Calculated properties

DFT-r2SCAN predicts that the LaIrIn2 (010) surface (Cmcm) has a surface energy σ of 0.9 J m-2.
DFT-r2SCAN predicts that the LiAg3O4 (110) surface (P-43n) has a surface energy σ of 0.8 J m-2.
DFT-r2SCAN predicts that the fct iron platinum (201) surface has a surface energy σ of 2.2 J m-2.
r2SCAN+rVV10 predicts that the Lu3NiRhIn4 (10-10) surface (P-6) (different surface termination, without spin polarization) has a surface energy σ of 1.5 J m-2.
DFT-r2SCAN gives the (100) surface of zinc polonide (ZnPo) (F-43m) a surface energy σ of 0.3 J m-2.
DFT-r2SCAN predicts that the Ni3PdSi4 (016) surface (P2_1/m) (nonmagnetic calculation) has a surface energy σ of 1.7 J m-2.
DFT-r2SCAN gives the Zn2Si2SbAs3 (001) surface (C2) (remark: may be polar) a surface energy σ of 0.9 J m-2.
DFT-r2SCAN gives the (010) surface of Al23B50 (P-1) a surface energy σ of 1.9 J m-2.
DFT-r2SCAN predicts that the (100) surface of pyrite-type PtSb2 (Pa-3) has a surface energy σ of 0.8 J m-2.
DFT-r2SCAN gives the (010) surface of BiTiNbO6 (Pna21) a surface energy σ of 0.8 J m-2.
DFT-r2SCAN predicts that the ordered Mg0.5Cd0.5Se (120) surface (Pna2_1) has a surface energy σ of 0.4 J m-2.
r2SCAN+rVV10 gives the (100) surface of Cs2PSe5 (P-1) a surface energy σ of 0.2 J m-2.